Formula	System	Method	Remark	Stable charge with the Fermi level at the VBM of 4H-SiC [e]	Stable charge with the Fermi level at the CBM of 4H-SiC [e]
O-vacancy–F complex near the interface of SiO$_2$ on the basal polar faces of 4H-SiC	d = 2.6 Å into a-SiO$_2$ from interface 1, 4H-SiC(0001) Si face / a-SiO$_2$	r²SCAN	one site in one model; shallow levels aren't counted; the passivant doesn't stay bonded at the defect; a nearby site is lower; a lower state of another sort isn't counted	1	-1